ZrTe₄ (P4/mcc, No. 124), temperature: 600 | hybrid DFT (HSE06) | relative contribution of four-phonon processes to the scattering of heat-carrying modes at 600 K, from the Boltzmann transport equation with HSE06: 6.5 % | κ-weighted median phonon MFP (HSE06, BTE, 600 K): 27.7 nm
Cd₂Hg₂MgTe₅ (R3m, No. 160), gap: HSE06, wavelength: 589, thickness: 30 | r2SCAN+rVV10 with independent particles and HSE06's gap, where absorption reaches 1 per μm | photon energy at which the absorption coefficient reaches 1 μm⁻¹: 0.83 eV
Tl₃NaTe₂ (C2/m, No. 12) | r2SCAN+rVV10 | average volume per atom: 36 Å3/atom
Nb₃Ge₂ (P4/mbm, No. 127) | DFT (r2SCAN) | intraband plasma energy at the r2SCAN level: 3.70 eV | ρ(300 K) for 8 nm × 8 nm wire from r2SCAN: 65.4 μΩ·cm | r2SCAN electron-phonon resistivity at 77 K in the Ziman approximation: 10.24 μΩ·cm | Drude scattering time τ at room temperature: 5.54 fs | temperature coefficient of the phonon-limited resistivity at room temperature in r2SCAN: 0.361 % per K | ρ_max/ρ_min over crystal directions in r2SCAN: 2.53
MoGaGe (P3212) | DFT (r2SCAN) | minimum Grüneisen parameter of zone-center modes above 50 cm⁻¹: 0.46 | Grüneisen parameter γ of the highest Γ-point mode: 1.73 | pressure coefficient of the highest zone-center phonon frequency: 2.68 cm⁻¹ per GPa | highest Γ-point phonon frequency without LO–TO splitting: 268 cm-1 | Raman pressure coefficient ∂ω/∂p (highest-frequency Raman line): 2.55 cm⁻¹ per GPa | bulk modulus B under hydrostatic conditions: 173 GPa
Nb₃C₂ (R-3m, No. 166) | r2SCAN+rVV10, from the Fermi surface | direction-averaged plasma frequency: 5.13 eV
Hg₄MgTe₅ (I-4, No. 82), temperature: 300, grain: 20, mass of: Mg, mass: 200.6 | Boltzmann equation in the hybrid HSE06, with Mg's mass set to 200.6 | direction-averaged lattice thermal conductivity κ_lat at room temperature from the HSE06 phonon BTE with one element's atomic mass altered: 1.30 W/(m·K) | lattice thermal conductivity along the most conductive direction at room temperature from the Boltzmann transport equation (HSE06, atomic mass of one element changed): 1.33 W/(m·K) | smallest principal value of the HSE06 BTE lattice thermal conductivity tensor at room temperature with the mass of one element artificially altered: 1.25 W/(m·K) | κ_L,max/κ_L,min at room temperature (HSE06 phonon BTE, mass of one element altered): 1.07 | average isotopically pure lattice thermal conductivity at room temperature (BTE, HSE06, atomic mass of one element changed): 1.31 W/(m·K) | average phonon linewidth-to-frequency ratio at room temperature from the HSE06 Boltzmann transport equation with the mass of one element altered: 4.55 %
zinc aluminate spinel (Fd-3m, No. 227) | DFT (r2SCAN) | r2SCAN high-frequency relative permittivity: 3.22
(0 0 1)-oriented NiRb₂O₂ surface (I4/mmm, No. 139) | r2SCAN+U | specific surface energy: 0.2 J/m2
Ca3Bi2Te6 (R-3m) | r2SCANh | average volume per atom: 34 Å3/atom
(20-21)-oriented Al₅Sr₅Si surface (P-6m2, No. 187) | DFT (r2SCAN) | specific surface energy: 0.8 J/m2
Ag2CdGeTe4 (I-42m) | DFT (r2SCAN) | calculated band gap: 0.1 eV
Al₃Pd₂Sc₅ (Cmcm, No. 63) | DFT (r2SCAN) | mass per unit volume: 4.21 g/cc | E_compound − E_competing phases: 131 meV atom⁻¹ | cohesive energy per atom: 4.45 eV per atom | Fermi-level density of states: 0.65 per eV per atom
fergusonite erbium orthotantalate (C2/c, No. 15) | DFT (r2SCAN) | mass per unit volume: 9.54 g/cc | E_compound − E_competing phases: -66 meV atom⁻¹
HgMg₄S₅ (R3m, No. 160) | r2SCAN+rVV10 | average volume per atom: 23 Å3/atom
rubidium hexachloroplumbate(IV) (Fm-3m, No. 225) | DFT (r2SCAN) | net magnetic moment μ: 0.0 μB/atom